DFT results

CdSbBr (space group P2₁/m, monoclinic) was studied in optB88-vdW, where its lowest zone-center optical phonon frequency (negative if imaginary) equals 28.43 cm⁻¹.